DFT results

compound, space group, system, theory, remark, d_NN(Sr–O) [Å], spring constant for stretching between strontium and the closest oxygen atom [eV/Å²], Sr–O distance (2nd to 4th nearest O atoms) [Å], k_stretch(Sr–O) for the 2nd–4th closest O atoms to Sr [eV/Å²], separation between strontium and its 5th closest neighboring oxygen atom [Å], Sr–O stretching force constant for the 5th nearest O atom [eV/Å²]
ZnInGaO₄, R3m, "Sr-for-Zn substitution, ordered model, charge q = 0", PBEsol, its small supercell probably lowers the symmetry, 2.24, 8.3, 2.30, 6.5, 2.51, 1.8